Calculated properties

With DFT-r2SCAN, we obtain for tin substituting for copper at the (211) twin boundary in θ-CuAl₂ (Cu-site substitution, d = 2.8 Å from the GB plane, GB area per solute 0.74 nm²) (remark: not checked against measurements; a lower, rearranged form isn't counted) a segregation energy from a substitutional site in bulk CuAl2 (negative if bound) of 0.39 eV.